When Cr6Fe7 in R-3m (+2% isotropic strain within the (0001) plane) is calculated with r²SCAN, the net moment is 1.73 μB per atom.
When ZrTaGa4 in P6/mmm is calculated with GGA-PBEsol, the volume is 16.4 Å³ per atom.
When In2O6BrCl in R3m is calculated with r²SCAN, the mean electron mass is 0.73 electron masses.
We ran HSE on MgHg3CdTe5 in R3m (at 6 GPa) and found that its change in volume is -10.88 %.
When ZnHgCd2S4 in Cm is calculated with SevenNet-0 (machine-learned potential), the energy of formation is -0.54 eV per atom.
When TaWCo4 in P-3m1 is calculated with PET-OMat-S (machine-learned potential), the volume is 12.4 Å³ per atom.
When Sb3P5O14 in P-1 is calculated with r2SCAN0, the calculated band gap is 4.74 eV.
When Mn3FeAl4 in P4/mmm is calculated with PET-OMat-S (machine-learned potential) (remark: doubtful: it relaxed to a cell whose proportions differ from the given one's by over 8%), the lowest optical phonon at the zone centre (negative if imaginary) is 110.6 cm⁻¹.